Calculated properties

Task: estimate the rev-vdW-DF2 result for atomic Br adsorbed on Si-terminated C54-TiSi2(111) precovered with 17.6 Si per nm² (1.36 nm² cell) (remark: this method missed its lab check on clean surfaces; the surface itself rearranges; the layer rearranges into a lower form than its reference; the layer has a lower arrangement that the search missed; the search may have missed a lower arrangement of the layer).
Answer: adsorbate binding energy (negative = attractive) -3.41 eV and E_ads − E_ads(clean surface), positive if weaker -0.54 eV

Q: What does DD-r²SCAN give for F on O's site next to O on N's site in Si2N2O (Cmc21) (in its lowest form at each charge) (remark: the pair may not be bound; not checked against measurements)?
A: The relaxation volume of the defect with charge +2, electron chemical potential at the VBM is -5.7 Å3, the relaxation volume of the defect with charge +2, electron chemical potential at the CBM is 14.5 Å3, the rate of change of the formation energy with equibiaxial tensile strain in (001), charge +2, Fermi level at the top of the valence band is 110 meV/% and the linear coefficient of E_f(ε) for uniaxial stress in the [100] direction, ε > 0 in tension, charge state +2, εF at the VBM is 88 meV/%.

Q: What does detailed balance with unit sticking on optB88-vdW//rev-vdW-DF2 give for CH3CCH(ads) on Mo(110) (remark: the same calculation in rev-vdW-DF2 missed its lab check on binding energies)?
A: The log10 of the desorption rate constant in s⁻¹ at 200 °C is -23.4, the log10 of the desorption rate constant in s⁻¹ at 300 °C is -16.2 and the log10 of the desorption rate constant in s⁻¹ at 400 °C is -11.3.

Q: What does transition-state theory on rev-vdW-DF2//r²SCAN+rVV10 give for the reaction O-[C5H13O2Si]* + MoO2Cl2 → O-MoO2Cl* + [C5H13O2Si]Cl at a full inhibitor layer of trimethoxy(propyl)silane (bound by Si(nPr)(OMe)3 + H* → SiC5H13O2* + CH4O; 0.7 per nm²) on methylated a-SiO2 slab modeling SiOCH, bearing 2.8 Si-CH3 groups and 1.4 OH groups per nm² (1.45 nm² cell, gas at 10 Pa) (remark: not checked against measurements; one patch of a glass that a learned potential made; the slab may have a lower form; with estimated vibrations)?
A: The log10(r_net / s⁻¹) per site at 250 °C, competing reactions neglected is -10.5, the log10(r_net / s⁻¹) per site at 400 °C, competing reactions neglected is -8.2 and the log10(r_net / s⁻¹) per site at 550 °C, competing reactions neglected is -6.7.

Task: estimate the transition-state theory on rev-vdW-DF2//r²SCAN+rVV10 result for the reaction MoOCl4 → MoOCl3* + Cl* at a full inhibitor layer of (dimethylamino)trimethylsilane (bound by SiMe3(NMe2) → SiC5H14N* + ½ H2; 2.0 per nm²), less one molecule per cell, on clean W(110) (1.48 nm² cell, gas at 10 Pa) (remark: not checked against measurements; its electronic state is in doubt; with estimated vibrations).
Answer: log10(r_net / s⁻¹) per site at 250 °C, competing reactions neglected 4.2, log10(r_net / s⁻¹) per site at 400 °C, competing reactions neglected 4.1 and log10(r_net / s⁻¹) per site at 550 °C, competing reactions neglected 4.1

Task: estimate the RPBE ΔSCF on r²SCAN+rVV10 geometries result for a C atom (bonded to 3 H and C) of intact adsorbed BuSH on bare Rh(111) (coverage 1.01 per nm²) (remark: not checked against measurements; at best metastable, as a reacted form is lower).
Answer: core-level C 1s binding-energy shift (relative to C bonded to 3 H and C in gaseous BuSH, after adding the adsorbate-free surface's work function) -1.25 eV

Task: estimate the DFT (r2SCAN) result for the point defect W_Si in diamond cubic Si (#227) (net spin 2 μB at charge 0 and 1 μB at charge -1) (remark: one charge would lose its carrier to a band; such energies were too low in their lab check).
Answer: Eem for hole capture at q = -1 (vertical, if radiative) 0.77 eV

Task: estimate the B2GP-PLYP-D3(BJ)//ωB97X-D3(BJ) result for the gas-phase dissociative ionization e⁻ + TeCl(OMe) → TeCl + OCH3⁺ (rearranged) + 2 e⁻ (remark: not checked against measurements).
Answer: thermochemical onset at 0 K 9.40 eV

Task: estimate the LAK + Boltzmann transport with a constant mean free path result for Ge2 La1 Li1 (#62) (r2SCAN structure, axes b < a < c) (remark: not checked against measurements).
Answer: [ρ(B) − ρ(0)]/ρ(0) (orbital, B ⊥ J, mean of three axes, Bλ = 100 T nm) 2.1 %, [ρ(B) − ρ(0)]/ρ(0) (orbital, B ⊥ J, mean of three axes, Bλ = 1000 T nm) 62 %, three-axis-averaged longitudinal orbital magnetoresistance at Bλ = 100 T·nm 0.70 % and three-axis-averaged longitudinal orbital magnetoresistance at Bλ = 1000 T·nm 15 %

Task: estimate the r²SCAN + one-dimensional multiphonon theory with HSE06 coupling result for the point defect Au_Ga in Ga1 In1 O4 Zn1 (#10) (with its cations ordered, net spin 0 μB at charge 0 and 1 μB at charge -1) (remark: other routes probably dominate; such values missed their lab check badly, and real capture can be far faster).
Answer: direct non-radiative multiphonon capture cross-section for holes at 300 K, defect initially in charge state -1 7.9e-17 cm²

Q: What does r²SCAN+rVV10 with spin–orbit coupling give for interstitial Ti inside the layer in free-standing monolayer 1T-PtSe2 (remark: such values missed their lab check)?
A: The (2+/+) CTL above the VBM is -0.81 eV, the (2+/+) CTL below the CBM is 2.20 eV, the ε(+2/+1) − E_vac is -6.56 eV, the (+/0) CTL above the VBM is 0.14 eV, the (+/0) CTL below the CBM is 1.25 eV and the ε(+1/0) − E_vac is -5.61 eV.

Task: estimate the ωB97X-D3(BJ) result for an intermediate of the gas-phase silylation IrCp(CO)2 + SiH4 → Ir(SiH3)(CO)2 + CpH (singlet, whose only reacting bonds are the old Ir-C and the new Ir-Si).
Answer: r(H–C) for the bond made in the reaction 2.61 Å and H-C MBO (bond formed on reaction) 0.00